{"formula": "rutile TiO₂", "case": "V_O center, charge +1, spin 1/2, about Cs symmetry, nucleus: Ti with 6 O at 1.87 to 2.02 Å, 2.82 Å from the atom with the most spin", "xc": "r2SCAN on HSE06 geometries", "remark": "hardly checked against measurements for such a metal; the defect's images may have set the spin's place; its structure isn't quite that of the measured centre; the orbital term is left out, and may be large; in a test radical the isotropic part was over 25% off the all-electron value", "axial component of the ⁴⁷Ti hyperfine tensor, (A∥ − a_iso)/2 [MHz]": -1.97}